First-principles data

## tetragonal Ag₂KS₄Sb (No. 121)
r2SCAN+rVV10 results
calculated bandgap: 0.57 eV

## tetragonal AgIn₃Sb₂Te₂ (No. 115)
HSE06 results
calculated bandgap: 0.41 eV

## orthorhombic B₇Co₄Nb₃ (No. 63)
r²SCAN results
calculated bandgap: 0.00 eV

## tetragonal As₂NiO₄ (No. 135)
r2SCAN+U results
calculated bandgap: 3.17 eV